Crystal & Case & Method & Remark & Mean bulk cation–anion polar displacement along the out-of-plane direction [Å] \\
\hline
wurtzite Al0.67Sc0.33N(0001) film sandwiched between Ti-terminated TiN(111) electrodes under short-circuit conditions & 8 cation planes thick, ordered alloy with zigzag chains of the rarer cation, rock-salt TiN strained to fit the film, abrupt single-domain model, with Hf in place of all the outermost cations at its top interface, polarized away from the top interface & r²SCAN+rVV10 & not checked against measurements & 0.50 \\
a shorted capacitor of polar (Pca21) Hf0.5Zr0.5O2 (111) between Pt(111) electrodes & 6 cation planes thick, ordered alloy, fcc Pt strained to fit the film, abrupt single-domain model, polarization counted from cubic fluorite, with 1/2 O added and 1/2 H added for each outermost cation at its top interface, polarized toward the top interface & r²SCAN+rVV10 & not checked against measurements & 0.17 \\